SiO2 on Si0.75Ge0.25(110) strained to Si, Si dangling bond (backed by three Si, a centre of the Pb family) near the interface, 0.9 Å into the Si0.75Ge0.25 from interface 1, total charge 0, reaction: Si• + H2S → Si-SH + H
functional: DFT (r2SCAN)
remark: one path at one site in one model; the bonds that change differ from those named; the released atom ends up bonded, not free; not checked against measurements
energy at the top of the minimum-energy path relative to the unreacted neutral dangling bond and isolated H2S: 0.91 eV

Si dangling bond with two Si and one O back bonds near the Si(001)/HfSiO4 interface, 0.6 Å into the Si from interface 2, the lower (001) face of Si against HfSiO4, total charge 0, reaction: Si• + H2S → Si-SH + H
functional: LC-ωPBE
remark: one path at one site in one model; the bonds that change differ from those named; the released atom ends up bonded, not free; not checked against measurements
energy at the top of the minimum-energy path relative to the unreacted neutral dangling bond and isolated H2S: 1.77 eV
final-state energy relative to the isolated neutral dangling bond and gas-phase H2S: 0.55 eV

dangling bond on an As atom back-bonded to one As, one Ga and one In, near the interface between Al2O3 and In0.5Ga0.5As(001) terminated by As, 1.4 Å into the In0.5Ga0.5As from interface 2, the lower As-terminated (001) face of In0.5Ga0.5As against Al2O3, total charge 0, reaction: among the atoms of As• + H2S, a step that forms As-S
functional: LC-ωPBE
remark: one path at one site in one model; a more direct path may be much lower; a doubtful saddle; no saddle lies above both ends; not checked against measurements
energy at the top of the minimum-energy path relative to the unreacted neutral dangling bond and isolated H2S: -0.17 eV